Crystal & Symmetry & System & Method & Remark & E$_{form}$ [eV] \\
\hline
B$_{8}$Nb$_{3}$Zr & P6/mmm, #191 & neutral Zr-on-Nb antisite defect (ZrNb), 24-atom cell, from the pure elements & revPBE+SOC & doubtful: it includes the strain energy of another functional's geometry & -0.76 \\
ordered SnS$_{1.5}$Se$_{0.5}$ & - & neutral Se-site vacancy (VSe) in a sheet, 36-atom cell, from the pure elements & revPBE & doubtful: it includes the strain energy of another functional's geometry & 1.19 \\
LaPt4In & F-43m & neutral In-on-Pt antisite, 24-atom cell, from the pure elements & MACE-MPA-0 (machine-learned potential) & - & 0.40 \\
ordered Nb$_{3}$Al$_{0.5}$Ga$_{0.5}$ & Pm$\bar{3}$, #200 & neutral Al-on-Nb antisite defect (AlNb), 32-atom cell, from the pure elements & r2SCAN+rVV10+SOC & doubtful: it includes the strain energy of another functional's geometry & -0.52 \\